[HSE06 on r2SCAN geometries] low-density a-InGaZnO4 (ρ = 5.24 g/cm³), O atom (bonded to 2 Ga and 1 Zn; 2.78 Å from the defect) at interstitial H (charge -1; as H on metal; nearest metals Zn at 1.7 Å, Zn at 1.8 Å, Ga at 3.3 Å, In at 3.5 Å and In at 3.6 Å) (remark: such values missed their lab check; a learned potential made the glass; usually not the lowest form at this charge; includes a lasting rearrangement of the glass): quadrupole coupling C_Q of ¹⁷O = 5.23 MHz